Computed values

Q: What does SCAN give for C15 Co₂Nb ((001) plane strained biaxially by +3%, remaining dimensions unchanged)?
A: The density of states N(E) averaged over approximately EF ± 0.2 eV is 1.592 states/eV per atom.

Q: What does r2SCAN+rVV10 give for tetragonal Ga₂NiPtCa [I4̄m2]?
A: The density of states N(E) averaged over approximately EF ± 0.2 eV is 0.449 states/eV per atom.

Task: estimate the MS-PBEl result for cubic InZnLaSc [F4̄3m].
Answer: density of states N(E) averaged over approximately EF ± 0.2 eV 0.845 states/eV per atom and mean carrier speed at the Fermi energy 3.073 10⁵ m/s

Task: estimate the r2SCAN result for orthorhombic MnMo₃ [Cmmm].
Answer: density of states N(E) averaged over approximately EF ± 0.2 eV 0.800 states/eV per atom, mean carrier speed at the Fermi energy 4.599 10⁵ m/s, spin polarisation near the Fermi level -5.66 % and largest atomic spin magnetic moment 3.225 μB